First-principles data

| Compound | Symmetry | Case | Theory | Remark | Highest phonon wavenumber at q = 0 (without LO–TO splitting) [cm⁻¹] |
|---|---|---|---|---|---|
| InNi2Sc | Fm-3m | - | PET-OMat-S (machine-learned potential) | without LO-TO splitting | 241 |
| TlLiCs2Cl6 | Fm-3m | - | PBEsol | without LO-TO splitting | 262 |
| AlBaF6 | Fm-3m | - | PBEsol | without LO-TO splitting | 568 |
| Ni5Pb | R32 | - | MACE-MPA-0 (machine-learned potential) | without LO-TO splitting | 227 |
| α-V2Zn2O7 | - | +2.25% shear strain between [010] and [100] | r2SCAN | without LO-TO splitting | 980 |
| LaCuSn | P63mc | - | HSE06 | doubtful; without LO-TO splitting | 180 |
| KBr2 | C2/m | +4.5% biaxial strain in the (100) plane, other dimensions held | HSE06 | without LO-TO splitting | 193 |
| NiRu2Y3 | P4/mmm | +2% biaxial strain in the (110) plane | r2SCAN | without LO-TO splitting | 210 |
| AlNiTa | Imma | - | HSE06 | without LO-TO splitting | 525 |
| GaSn2O | R3m | - | HSE06 | without LO-TO splitting | 403 |
| In2GaPAs2 | I-4m2 | - | r2SCAN | without LO-TO splitting | 318 |
| La3RuZn2 | P4/mmm | -1.6% biaxial strain in the (001) plane | r2SCAN | without LO-TO splitting | 130 |